DFT results

crystal	space group	theory	result
BaNiSn	P213	HSE06	computed energy gap 0.00 eV
V3Al	P4/mmm	r2SCAN	lattice parameter a 3.066 Å; length of lattice vector c 5.849 Å